DFT results

Crystal; Space group; System; Method; Remark; Result
the aqueous cleavage of the Si-N bond of Si(NH2)2F-NHSiH3 (a cluster model of silicon nitride) by OH⁻; -; no further explicit waters, etchant at 1 mol/L, associative path; ωB97M-V/SMD//B3LYP-D4; "this method missed its lab check; with so few waters the separated reactants lie too high, so the etchant seems too reactive; ωB97M-V's Si-N barriers are far below those from measured etch rates"; "ΔG‡ at 25 °C (maximum rise in G from the reactants or any prior minimum) 73.5 kJ mol⁻¹; common logarithm of the transition-state theory (TST) rate per bond per second in 1 molar etchant at 25 °C -0.1"
gaseous MgCp(OiPr); -; -; PBE0-D3(BJ); -; "dipole moment of the molecule, μ 1.25 D; ε_HOMO -6.71 eV; calculated HOMO-LUMO separation 6.17 eV; zero-point energy (ZPE) 476.0 kJ mol⁻¹; S°_298 450 J/(mol K); harmonic IR peak position of the most intense band 1272 cm^-1"
gas-phase dissociative electron attachment e⁻ + Hf(CH2SiMe3)Cl3 → HfCl3 + CH2SiMe3⁻; -; -; r2SCAN-D4//ωB97X-D3(BJ); not checked against measurements; thermodynamic threshold (T = 0 K) 2.68 eV
monoclinic HfO2; P21/c; Au on Hf's site, charge +2, spin 1/2, about C1 symmetry, nucleus: Au with 6 O at 1.96 to 2.07 Å, part of the defect, 2.86 Å from the atom with the most spin; r2SCAN on HSE06 geometries; transition-metal guests' couplings missed their lab check; "¹⁹⁷Au isotropic hyperfine coupling constant -3.16 MHz; b(¹⁹⁷Au) (A∥ = A_iso + 2b) 0.09 MHz"
Ir (iridium); -; substitutional Mn impurity; r²SCAN; the same calculation in PBEsol missed its lab check; isotropic elastic dipole (positive for lattice expansion) -2.1 eV
amorphous SiO2 with 4.1 OH per nm²; -; "band of the N-C stretch of CH3 bonded to N (mixed with the C-C stretch of CH3 bonded to C; 2 modes per cell) at the reacting site after the step O-H* + O-Hf(NEtMe)3* → (O)2Hf(NEtMe)2* + HNEtMe (earlier: Hf(NEtMe)4 binds at O-H and loses NEtMe as HNEtMe), 1.5 nm² cell"; r2SCAN+rVV10; "such values missed their lab check in r2SCAN+rVV10; one small patch, and a learned potential made the glass; the product may have lower forms"; intensity-weighted centroid of the harmonic frequencies 992 cm^-1
pristine am-InGaZnO₄ surface; -; C atom (bonded to 2 H and C, and to Ga of the surface) of intact adsorbed (3-dimethylaminopropyl)dimethylindium, surface concentration Γ = 0.86 nm⁻²; r2SCAN+rVV10; "one small patch, and a learned potential made the glass; partly dissociated, with a bond stretched by over 18%; at best metastable, as a reacted form is lower"; "d_C-H 1.10 angstrom; C-C bond distance 1.53 angstrom; d(C–Ga_surf) 2.00 angstrom; height h above the top non-H atom of the adsorbate-free slab -0.4 angstrom"
R3m InGaZnO₄ with 25% of the In atoms replaced by Sb (3.1×10²¹ cm⁻³); -; layered Ga/Zn ordering, periodically repeated neutral impurities, r2SCAN lattice of the pure host crystal, spin-orbit coupling not included; r²SCAN; not checked against measurements; "doping-induced valence band edge shift (aligned at the host cores) -0.004 eV; valence-band-edge spectral weight after doping 99 %; Sb contribution to the valence band maximum 0.1 %"
cubic BAs; F-43m; interstitial Ta, charge +1, no free-carrier scattering; r2SCAN + T-matrix and Boltzmann transport; "this method missed its lab check on dopants that give free carriers; rough, as it's largely extrapolated to long waves"; lattice thermal conductivity κL (300 K, 1e21 defects/cm³) 18.4 W/(m K)
gaseous TaBr; -; name: tantalum monobromide; B2GP-PLYP-D3(BJ)//ωB97X-D3(BJ); "a ground state's spin is unsure; spin-contaminated"; ΔEel(triplet → quintet) 0.10 eV
O vacancy in an W(110)–a-HfO₂–W(110) sandwich containing 6.2 surplus O atoms per nm²; -; in amorphous HfO₂, 5.7 Å from the outermost electrode layer at interface 1, site with 4 Hf nearest neighbours, areal density 8.8×10¹³ cm⁻²; HSE; "one site in one model; includes another atom's leaving its site; the charge is unsure"; defect charge state with EF aligned to the electrode Fermi level 2 e
isolated neutral Al–Ba atom pair; -; lowest state found, E(AB) − E(A) − E(B); scalar-relativistic MP2; not checked against measurements; "interatomic potential energy U(r) at r = 1.3 Å 51.79 eV; interatomic potential energy U(r) at r = 1.4 Å 36.61 eV; interatomic potential energy U(r) at r = 1.5 Å 25.80 eV; interatomic potential energy U(r) at r = 1.6 Å 18.20 eV; interatomic potential energy U(r) at r = 1.8 Å 9.192 eV; interatomic potential energy U(r) at r = 2 Å 4.725 eV"